First-principles data

methyl-terminated amorphous SiO2 with residual OH (2.8 Si-CH3 and 1.4 OH per nm²), a model of SiOCH, tricarbonyl(trimethylenemethane)ruthenium adsorbed on a full inhibitor layer of (dimethylamino)dimethyl(3,3,3-trifluoropropyl)silane (bound by SiMe2(C2H4CF3)(NMe2) + H* → SiC5H10F3* + C2H7N; 0.7 per nm²), 1.45 nm² cell
functional: transition-state theory on rev-vdW-DF2//r2SCAN+rVV10
remark: not checked against measurements; one patch of a glass that a learned potential made; the slab may have a lower form; with estimated vibrations
log10 of the molecular desorption rate constant in s⁻¹ at 150 °C: 12.6